* CuInTe2 in C2/m, +1% biaxial strain in the (100) plane: LAK density of states within about 0.2 eV of the Fermi level 0.604 states/eV per atom, mean Fermi velocity 5.453 10⁵ m/s
* Mg3ZnO4 in Pm-3m, +1.6% biaxial strain in the (001) plane, other dimensions held: GGA-PBE lowest optical phonon at the zone centre (negative if imaginary) 166.1 cm⁻¹, mean electronic relative permittivity 3.797
* dolomite-type CaB$_{2}$SnO$_{6}$, under 12 GPa: optB88-vdW mean electron effective mass 0.78 electron masses
* Al$_{2}$ScGaO$_{6}$ in Pmma, no. 51, ordered Pmma structure with 67% unlike-atom pairs: MACE-MPA-0 (machine-learned potential) formation energy -2.88 eV per atom